Nb$_2$Ba$_4$O$_9$ [P$\bar{3}$m1, no. 164]; HSE06; high-frequency dielectric constant 3.84; refractive index 1.96; refractive index anisotropy (Δn) 0.112; sub-bandgap reflectance 0.105; high-frequency polarizability α$_∞$ 29.5 Å³ per formula unit
YTiTaO6 [P21/c]; HSE06; high-frequency dielectric constant 4.44; refractive index 2.11; refractive index anisotropy (Δn) 0.083; sub-bandgap reflectance 0.127; high-frequency polarizability α$_∞$ 13.5 Å³ per formula unit
Cr$_2$MnSe$_4$ [C2/m, no. 12]; r2SCAN and PBEsol+U; high-frequency dielectric constant 14.1; lattice contribution to the static dielectric constant 5.24; refractive index 3.76; refractive index anisotropy (Δn) 0.450; sub-bandgap reflectance 0.336; high-frequency polarizability α$_∞$ 27.9 Å³ per formula unit
cascandite (CaScSi$_3$O$_9$H); HSE06; high-frequency dielectric constant 2.77; refractive index 1.66; refractive index anisotropy (Δn) 0.042; sub-bandgap reflectance 0.062; high-frequency polarizability α$_∞$ 15.3 Å³ per formula unit